| formula | symmetry | case | theory | remark | result |
|---|---|---|---|---|---|
| AgAuGa2Se4 | P2/m | - | PBEsol | - | total (electronic + ionic) dielectric constant 7 |
| Ca₂ScAg₃ | P4/mmm | - | r2SCAN | - | phonon-induced electrical resistivity parallel to the basal plane at 300 K 14.45 uOhm cm; ρ_ph(300 K) along c 22.26 uOhm cm; electron-phonon coupling constant λ 0.322; electron mean free path λ (300 K) 7.688 nm |
| CaMgSe₂ | R3m | - | vdW-DF-C09 | without LO-TO splitting | top zone-centre optical mode 311 cm^-1 |
| PdNi₂In | P4/mmm | - | PBEsol | - | E_f -0.2 eV per atom |
| NbVO₅ | Ama2 | - | PBEsol+DMFT | - | max. long-lived d moment (PM state) 0.033 μ_B; max. instantaneous d moment 1.381 μ_B |
| Ba₂I₃Br | P4̄m2 | - | PET-OMat-S+D3(BJ) (machine-learned potential) | - | average volume per atom 45 Å^3/atom |
| La₂Ge₂Se | R3̄m | at 8 GPa | LDA | - | DOS near E_F (about ±0.2 eV) 0.330 states/eV per atom |
| zircon lutetium orthovanadate | - | +2% [110] uniaxial strain, lateral dimensions fixed | r2SCAN | - | mean NN distance 1.804 Å; minimum first-shell coordination distance d_min of O 1.710 Å; longest O–neighbour distance in the first coordination sphere 1.710 Å |
| InMoO₄F | C2/m | ε_[001] = -3%, uniaxial | HSE06 | - | calculated smallest valence-to-conduction band gap at the same k-point 5.611 eV |
| SnPS₃ | R3̄ | ε_[112̄0] = -2%, uniaxial | r2SCAN+rVV10 | without LO-TO splitting | top zone-centre optical mode 567 cm^-1 |
| BaAgSeF | P4/nmm | +3% uniaxial strain along [100] | HSE06 | - | calculated band gap E_g 2.1 eV |
| SrPtZn₂Ga | Imm2 | - | HSE06 | - | E_f -0.6 eV per atom |
| K2HfH6 | P-62m | - | N12-SX | - | calculated band gap E_g 5.0 eV |
| Ba2Zn2OSe2F2 | I4/mmm | - | r2SCAN+D4 | without LO-TO splitting | top zone-centre optical mode 346 cm^-1 |
| Sc2HfSe4 | Cmmm | - | PBEsol | - | DOS near E_F (about ±0.2 eV) 0.465 states/eV per atom; arithmetic mean of the Voigt and Reuss shear moduli 45.76 GPa; Hill-averaged Young's modulus 112.4 GPa; polycrystalline Poisson's ratio ν (Hill average) 0.229; aggregate compressional wave velocity V_P 4.496 km/s; S-wave velocity of the polycrystalline material 2.667 km/s |
| Li₂BiSbO₄ | P2/m | - | r2SCAN | - | electron band mass 0.41 m_0 |
| TiMoSi₄C₆ | Pmm2 | - | PBEsol | - | minimum optical phonon frequency ω_min at the Γ point (imaginary modes negative) 87.28 cm^-1 |
| Ca2Rh | Fm-3m | - | HSE06 | - | E_f -0.3 eV per atom |
| Ra2SrHf2O7 | I4/mmm | - | HLE16 | - | electron band mass 0.65 m_0 |
| K₂TlAsCl₆ | R3 | - | PBEsol | - | directionally averaged hole effective mass (harmonic mean) 0.318 m_0; arithmetic mean of the Voigt and Reuss shear moduli 6.53 GPa; Hill-averaged Young's modulus 17.62 GPa; elastic constant C11 30.96 GPa; elastic constant C12 18.68 GPa |
| Ga₂Al₃Bi₅ | I4̄m2 | - | HISS | - | calculated band gap E_g 0.0 eV |
| Sc₂InAl₃N₆ | P3m1 | - | r2SCAN | - | density 5.101 g cm⁻³; mean NN distance 2.129 Å; lattice parameter a 3.051 Å; length of lattice vector c 14.93 Å; mean bond length between the In site and its 6 nearest neighbours 2.268 Å |
| AgRhS₂ | R3̄m | - | PBEsol | - | calculated band gap E_g 0.6 eV |
| B₄P₂AsSb | Amm2 | at 7.5 GPa | PBEsol | - | minimum optical phonon frequency ω_min at the Γ point (imaginary modes negative) 108.1 cm^-1; κ_l,avg (300 K) 242.7 W m-1 K-1; Tr(κ_L)/3 at 300 K with zero isotopic mass variance 288.8 W m-1 K-1 |